Computed values

When In2Ga2TeSe3 (Fmm2) is calculated with PBEsol (remark: doubtful: the cell and its end members may not have kept one structure), the enthalpy of mixing ΔH_mix from the I4/mcm end members InGaSe₂ and InGaTe₂ is 9.896 meV atom⁻¹.